DFT results

[the Boltzmann equation for a metal (on r2SCAN's electron-phonon coupling, with PBEsol's spin-orbit correction)] Zr2Pd2Au [Cmcm]: electron mean free path λ at 300 K (r2SCAN, with any SOC correction) = 5.9 nm, phonon-limited electrical resistivity at 300 K (r2SCAN, including any spin-orbit correction) = 37.83 uOhm cm, ρ(300 K) for 8 nm × 8 nm wire (r2SCAN, SOC-corrected where applicable) = 59.7 uOhm cm, Drude relaxation time at 300 K = 11.9 fs, resistivity along the most resistive direction divided by that along the least resistive (r²SCAN, any spin-orbit correction included) = 1.08, lowest principal value of ρ_e-ph at 300 K from r2SCAN with any correction for spin-orbit interaction = 36.23 uOhm cm
[the Boltzmann equation for a metal (on r2SCAN's electron-phonon coupling, with PBEsol's spin-orbit correction)] orthorhombic Ta₃SiC [Cmcm, No. 63]: electron mean free path λ at 300 K (r2SCAN, with any SOC correction) = 4.2 nm, phonon-limited electrical resistivity at 300 K (r2SCAN, including any spin-orbit correction) = 46.99 uOhm cm, ρ(300 K) for 8 nm × 8 nm wire (r2SCAN, SOC-corrected where applicable) = 41.2 uOhm cm, τ_Drude (300 K, r2SCAN, SOC-corrected where applicable) = 8.1 fs, maximum-to-minimum directional resistivity ratio = 2.51, ρ_ph(300 K) along the most conductive axis = 30.24 uOhm cm
[the Boltzmann equation for a metal (on r2SCAN's electron-phonon coupling, with PBEsol's spin-orbit correction)] η-Hf₃N₂: electron mean free path λ at 300 K (r2SCAN, with any SOC correction) = 7.3 nm, phonon-limited electrical resistivity at 300 K (r2SCAN, including any spin-orbit correction) = 30.89 uOhm cm, ρ(300 K) for 8 nm × 8 nm wire (r2SCAN, SOC-corrected where applicable) = 40.3 uOhm cm, τ_Drude (300 K, r2SCAN, SOC-corrected where applicable) = 13.0 fs, resistivity along the most resistive direction divided by that along the least resistive (r²SCAN, any spin-orbit correction included) = 1.76, lowest principal value of ρ_e-ph at 300 K from r2SCAN with any correction for spin-orbit interaction = 22.01 uOhm cm
[the Boltzmann equation for a metal (on r2SCAN's electron-phonon coupling, with PBEsol's spin-orbit correction)] tetragonal Ir₂MgSc₃ [P4/mmm, No. 123]: electron mean free path λ at 300 K (r2SCAN, with any SOC correction) = 11.6 nm, electron-phonon resistivity ρ_e-ph at T = 300 K = 18.75 uOhm cm, τ_Drude (300 K, r2SCAN, SOC-corrected where applicable) = 17.2 fs, resistivity along the most resistive direction divided by that along the least resistive (r²SCAN, any spin-orbit correction included) = 1.20, lowest principal value of ρ_e-ph at 300 K from r2SCAN with any correction for spin-orbit interaction = 16.65 uOhm cm
[phonons alone in r2SCAN, at 300 K] orthorhombic CdPd₃Sr₃ [Cmcm, No. 63]: electron mean free path λ at 300 K (r2SCAN, with any SOC correction) = 12.4 nm, phonon-limited electrical resistivity at 300 K (r2SCAN, including any spin-orbit correction) = 22.27 uOhm cm
[phonons alone in r2SCAN, at 300 K] Sc3GaN [Pm-3m]: electron mean free path λ at 300 K (r2SCAN, with any SOC correction) = 9.1 nm, electron-phonon resistivity ρ_e-ph at T = 300 K = 22.03 uOhm cm
[the Boltzmann equation for a metal (on r2SCAN's electron-phonon coupling, with PBEsol's spin-orbit correction)] cubic Mo₃Ta [Fm3̄m, No. 225]: electron mean free path λ at 300 K (r2SCAN, with any SOC correction) = 14.4 nm, phonon-limited electrical resistivity at 300 K (r2SCAN, including any spin-orbit correction) = 6.33 uOhm cm, ρ(300 K) for 8 nm × 8 nm wire (r2SCAN, SOC-corrected where applicable) = 17.4 uOhm cm, τ_Drude (300 K, r2SCAN, SOC-corrected where applicable) = 15.3 fs, resistivity along the most resistive direction divided by that along the least resistive (r²SCAN, any spin-orbit correction included) = 1.00, lowest principal value of ρ_e-ph at 300 K from r2SCAN with any correction for spin-orbit interaction = 6.33 uOhm cm
[phonons alone in r2SCAN, at 300 K] YPd5Al2 [I4/mmm]: electron mean free path λ at 300 K (r2SCAN, with any SOC correction) = 26.7 nm, phonon-limited electrical resistivity at 300 K (r2SCAN, including any spin-orbit correction) = 9.23 uOhm cm